Calculated properties

Task: estimate the an optimally tuned hybrid result for rhombohedral ScAlO₆H₆ (R3̄, #148).
Answer: theoretical band gap 9.16 eV

Task: estimate the HSE06 result for tetragonal BeBaAsH (P4/nmm, #129).
Answer: theoretical band gap 1.52 eV